Formula & Space group & Case & Theory & Remark & Mean phonon-defect scattering rate (2 THz) [ns⁻¹] & Mean phonon-defect scattering rate (3 THz) [ns⁻¹] & Mean phonon-defect scattering rate (4 THz) [ns⁻¹] & Mean phonon-defect scattering rate (6 THz) [ns⁻¹] & Mean phonon-defect scattering rate (8 THz) [ns⁻¹] & Mean phonon-defect scattering rate (12 THz) [ns⁻¹] \\
\hline
4H-carborundum & P6_3mc & Bi at the Si position (Bi_Si), 4H structure, h site of the Si sublattice, defect charge +1, 1 × 10^20 defects per cm³, scattering by free carriers omitted & r2SCAN + T-matrix and Boltzmann transport & this method missed its lab check on dopants that give free carriers; the defect's scattering is probably a little low & 6.5 & 190 & 600 & 81 & 64 & 74 \\